Simulation summary

## Mg2YSnN (P4/mmm)
r2SCAN results
lattice parameter a: 4.413 Å
lattice constant c: 4.746 Å

## CsBiSTe (#160)
HSE06 results
lattice parameter a: 4.385 Å
lattice constant c: 25.56 Å
D_calc: 5.870 g/cm³
average nearest-neighbor distance ⟨dNN⟩: 3.099 Å
mean bond length at the Te site for 3-fold coordination: 3.107 Å

## CsCOF3 (#14)
HSE06 results
lattice parameter a: 6.052 Å
cell length b: 7.912 Å
lattice constant c: 9.606 Å

## HfRuNiZn (#47)
r2SCAN results
lattice parameter a: 3.381 Å
cell length b: 4.074 Å
lattice constant c: 4.145 Å

## MnBr2 (#186)
rev-vdW-DF2 results
lattice parameter a: 3.834 Å
lattice constant c: 12.47 Å
D_calc: 4.492 g/cm³
average nearest-neighbor distance ⟨dNN⟩: 2.683 Å
average interlayer spacing: 6.236 Å
experiment: MnBr2 (P-3m1): density = 4.385 g/cm³ (298 K, specific gravity 25/4 C)

## HfTiAuN (#63)
r2SCAN results
lattice parameter a: 3.119 Å
cell length b: 17.02 Å
lattice constant c: 4.319 Å
D_calc: 12.67 g/cm³
average nearest-neighbor distance ⟨dNN⟩: 2.279 Å
shortest nearest-neighbor distance: 2.095 Å

## Ag2MnGeS4 (#82), As_{S}, substitution level 1/16
r2SCAN results
lattice parameter a: 5.734 Å
lattice constant c: 10.79 Å
average nearest-neighbor distance at the 4-coordinate dopant site: 2.486 Å
change in cell volume per atom: 0.410 %

## Y6GaAs2Se3 (#12)
r2SCAN results
lattice parameter a: 18.00 Å
cell length b: 4.070 Å
lattice constant c: 8.308 Å

## Cd3Zn2S5 (#5)
r2SCAN results
lattice parameter a: 12.60 Å
cell length b: 5.690 Å
lattice constant c: 8.919 Å
angle between the a and c axes of the conventional cell: 134.4 deg

## HfZr3S7Se (P3m1), Sc substituting for Zr (site 1 of 3), 1 in 9
r2SCAN+D3(BJ) results
lattice parameter a: 3.672 Å
lattice constant c: 23.24 Å
average nearest-neighbor distance at the 6-coordinate dopant site: 2.569 Å
change in cell volume per atom: -1.279 %

## SrY2Sn9 (P4/mmm)
r2SCAN results
lattice parameter a: 4.777 Å
lattice constant c: 14.02 Å

## MgGa2SiAs4 (#121)
r2SCAN results
lattice parameter a: 5.768 Å
lattice constant c: 11.11 Å
D_calc: 4.416 g/cm³
average nearest-neighbor distance ⟨dNN⟩: 2.415 Å
shortest nearest-neighbor distance: 2.361 Å

## Ba3Tb2O5Cl2 (#139), Sr_{Tb}, substitution level 1/4
PBEsol results
lattice parameter a: 4.422 Å
lattice constant c: 24.76 Å
average nearest-neighbor distance at the 5-coordinate dopant site: 2.328 Å
change in cell volume per atom: 1.190 %

## IrAsTe (#198), Se_{As}, substitution level 1/8
r2SCAN results
lattice parameter a: 6.212 Å
average nearest-neighbor distance at the 4-coordinate dopant site: 2.591 Å
change in cell volume per atom: 0.387 %

## Ca2MgAsSb (#36)
HSE06 results
lattice parameter a: 4.412 Å
cell length b: 16.55 Å
lattice constant c: 7.678 Å
D_calc: 3.567 g/cm³
average nearest-neighbor distance ⟨dNN⟩: 2.822 Å
shortest nearest-neighbor distance: 2.631 Å

## Al8P7As (#6), Zn_{Al} (site 7 of 8), substitution level 1/32
r2SCAN results
lattice parameter a: 6.738 Å
cell length b: 3.882 Å
lattice constant c: 12.93 Å
average nearest-neighbor distance at the 4-coordinate dopant site: 2.385 Å
change in cell volume per atom: -0.056 %

## SrAu4CuGa2 (#166), Cd_{Cu}, substitution level 1/4
r2SCAN results
lattice parameter a: 4.440 Å
lattice constant c: 28.02 Å
average nearest-neighbor distance at the 8-coordinate dopant site: 2.792 Å
change in cell volume per atom: 1.898 %

## plumboselite (Pb3SeO5) (Cmc21), Te substituting for Se, 1 in 4
r2SCAN+rVV10 results
lattice parameter a: 10.61 Å
cell length b: 10.70 Å
lattice constant c: 5.733 Å
average nearest-neighbor distance at the 3-coordinate dopant site: 1.871 Å
change in cell volume per atom: 1.417 %

## V2GaC MAX phase, Ru_{V}, substitution level 1/16
r2SCAN results
lattice parameter a: 2.925 Å
lattice constant c: 12.75 Å
average nearest-neighbor distance at the 3-coordinate dopant site: 2.118 Å
change in cell volume per atom: 0.295 %

## Ge5Si5C2 (#156)
r2SCAN results
lattice parameter a: 3.686 Å
lattice constant c: 18.24 Å

## LaIrGe2 (#63)
r2SCAN results
lattice parameter a: 4.402 Å
cell length b: 17.25 Å
lattice constant c: 4.397 Å
D_calc: 9.480 g/cm³
average nearest-neighbor distance ⟨dNN⟩: 2.648 Å
shortest nearest-neighbor distance: 2.407 Å

## RhSi2 (#64)
r2SCAN results
lattice parameter a: 11.12 Å
cell length b: 5.579 Å
lattice constant c: 5.584 Å

## Li2BaSiSSe3 (#8)
HSE06 results
lattice parameter a: 8.337 Å
cell length b: 9.745 Å
lattice constant c: 6.301 Å

## Au8In3 (C2/m), Ag substituting for In (next to 11 Au and 1 In), 1 in 9
r2SCAN results
lattice parameter a: 9.430 Å
cell length b: 4.200 Å
lattice constant c: 10.52 Å
average nearest-neighbor distance at the 12-coordinate dopant site: 2.953 Å
change in cell volume per atom: -0.753 %